Calculated properties

| Compound | Space group | Theory | Density of states at the Fermi level [per eV per atom] |
|---|---|---|---|
| PrCo2B2C | I4/mmm | r²SCAN | 0.34 |
| Sc6Ni2In | Immm | r²SCAN | 0.94 |
| Ca2Mg2Zn15 | R-3m | r²SCAN | 0.33 |
| Mg6Ga5N | R-3c | r²SCAN | 0.23 |
| TiAgZn4 | P6/mmm | r²SCAN | 0.47 |
| Ni6CuZn5 | Immm | r²SCAN | 0.28 |
| LaPt2P2 | I4/mmm | r²SCAN | 0.17 |
| Sm4Co3Ga16 | P4/mmm | r²SCAN | 0.17 |
| CaInGa | P6_3mc | r²SCAN | 0.10 |
| Tb5Tl3 | I4/mcm | r²SCAN | 0.50 |
| CuZn3Al12 | P4/mmm | r²SCAN | 0.36 |
| Zr3VRu4 | P4/mmm | r²SCAN | 0.37 |
| ScWC2 | R-3m | r²SCAN | 0.40 |
| Rb2TlAg2Br7 | I4/mmm | r2SCAN+rVV10 | 0.18 |
| Ba3GaSn2O9 | P-3m1 | r²SCAN | 0.41 |
| Fe2Pd3Ag | P4/mmm | r²SCAN | 0.70 |
| Mg8RhPd2 | C2/m | r²SCAN | 0.36 |
| Zr3NbRu4 | Pmmm | r²SCAN | 0.50 |
| ScNi3 | P63/mmc | r²SCAN | 0.80 |
| LiPd2Au5 | I4/mmm | r²SCAN | 0.28 |
| AgInGa11 | C2/m | r²SCAN | 0.37 |
| Sc2Zn2Al | Immm | r²SCAN | 0.86 |
| Sr4Ru4O11 | P1 | r²SCAN | 0.18 |
| GaSn2Sb | I-42d | r2SCAN+rVV10 | 0.007 |